First-principles data

Task: estimate the HSE06 ΔSCF on r2SCAN+rVV10 geometries result for a surface O atom (bonded to 2 Si of the adsorbate; 0.7 Å above the adsorbate-free surface's top heavy atom) beside reacted Si2H6 (split into H3OSi (with O from the slab, with no bond to the surface) and SiH3 (on O)) on pristine am-InGaZnO₄ surface (θ = 0.86 nm⁻²) (remark: its lab check passed, but had no case like this; one small patch, and a learned potential made the glass; other products may be lower).
Answer: core-level O 1s binding energy (from the vacuum level of the adsorbate-free surface, calibrated to one measured line) 537.57 eV and core-level O 1s binding-energy shift (relative to the substrate's own line) 1.52 eV

Task: estimate the RPBE-D3//r2SCAN+rVV10 result for HCOOH on partially silylated alpha-cristobalite SiO₂(101) with 2.4 OSiMe3 and 2.4 OH per nm² (0.61 intact molecules per nm²) (remark: not checked against measurements; distant slab atoms move, so it may depend on the cell's size; one of several forms of this termination; at best metastable, as a reacted form is lower in r2SCAN+rVV10).
Answer: adsorption energy (negative if bound) -0.58 eV